Crystal & Space group & System & Functional & Median free path (heat carriers) [nm] & Median speed (heat carriers) [km/s] & Median lifetime (heat carriers) [ps] \\
\hline
TaOI$_{2}$ & C2/m & T = 300 K & r²SCAN+rVV10 & 40 & 2.7 & 15 \\
CaMg$_{2}$ZnF$_{8}$ & Cmmm & T = 300 K & DFT-r2SCAN & 12 & 3.1 & 3.5 \\
BaSrMnS$_{3}$ & Pnma & T = 300 K & r²SCAN+rVV10 & 18 & 2.3 & 8.5 \\
MgGe(PO$_{4}$)$_{2}$ & C2/m & T = 300 K & DFT-r2SCAN & 29 & 4.2 & 6.4 \\